Calculated properties

Within DFT-r2SCAN, LaMgAg2Au4 (R-3m) is found to have a first-neighbor distance r(Mg–Au) of 2.70 Å, a first-neighbor distance r(Ag–Au) of 2.82 Å and a first-neighbor distance r(La–Au) of 3.13 Å. Within DFT-r2SCAN, Zr$_2$NiAs (zirconium nickel arsenide) (Amm2) is found to have a first-neighbor distance r(Ni–As) of 2.41 Å, a first-neighbor distance r(Zr–Ni) of 2.73 Å and a first-neighbor distance r(Zr–As) of 2.75 Å. Ag$_3$FeBr$_2$F$_6$ (C2) was studied in r2SCAN+U, where its first-neighbor distance r(Fe–F) equals 1.89 Å, its first-neighbor distance r(Ag–F) equals 2.26 Å and its first-neighbor distance r(Ag–Br) equals 2.59 Å. Within r2SCAN+rVV10, RaRuCl$_6$ (radium ruthenium chloride) (C2/c) is found to have a first-neighbor distance r(Ru–Cl) of 2.30 Å and a first-neighbor distance r(Ra–Cl) of 3.26 Å. Within DFT-r2SCAN, intermetallic Ti$_3$TaNb$_4$ (Immm) is found to have a shortest Nb–Nb bond length of 2.75 Å, a shortest Ti–Ti bond length of 2.80 Å and a first-neighbor distance r(Ta–Nb) of 2.85 Å. intermetallic MgVRh (I4/mmm) was studied in DFT-r2SCAN, where its first-neighbor distance r(V–Rh) equals 2.53 Å and its first-neighbor distance r(Mg–Rh) equals 2.76 Å. Within DFT-r2SCAN, ReO3-type CaHfF$_6$ is found to have a first-neighbor distance r(Hf–F) of 2.00 Å and a first-neighbor distance r(Ca–F) of 2.25 Å. Within DFT-r2SCAN, intermetallic PdAg$_2$Au$_9$ (P4/mmm) is found to have a shortest Au–Au bond length of 2.87 Å, a first-neighbor distance r(Pd–Au) of 2.87 Å and a first-neighbor distance r(Ag–Au) of 2.90 Å. Mg4HfPd15 (P4/mmm) was studied in DFT-r2SCAN, where its first-neighbor distance r(Mg–Pd) equals 2.77 Å, its shortest Pd–Pd bond length equals 2.77 Å and its first-neighbor distance r(Hf–Pd) equals 2.79 Å. Within DFT-r2SCAN, Mg2PuOsO8 (Cmmm) is found to have a first-neighbor distance r(Os–O) of 1.82 Å, a first-neighbor distance r(Pu–O) of 1.94 Å and a first-neighbor distance r(Mg–O) of 2.04 Å. Within DFT-r2SCAN, PuZrF$_7$ (plutonium zirconium fluoride) (P2$_1$) is found to have a first-neighbor distance r(Zr–F) of 2.00 Å and a first-neighbor distance r(Pu–F) of 2.28 Å. Within DFT-r2SCAN, LaMn2Si2C (P4/mmm) is found to have a first-neighbor distance r(Mn–C) of 2.04 Å, a first-neighbor distance r(Mn–Si) of 2.51 Å and a first-neighbor distance r(La–C) of 2.72 Å.